r2SCAN+rVV10 gives a surface Al atom (bonded to 7 Al, and to Si of the adsorbate; 0.3 Å above the adsorbate-free surface's top heavy atom) beside the adsorbed product of the step SiMe3(NMe2) → SiMe3* + NMe2* on clean Al(111) (coverage 0.91 per nm²) (remark: the product may have lower forms) a minimum Al–Al bond length of 2.83 Å, a d_max(Al–Al) of 3.02 Å and an Al(surface)-Si(adsorbate) bond distance of 2.55 Å.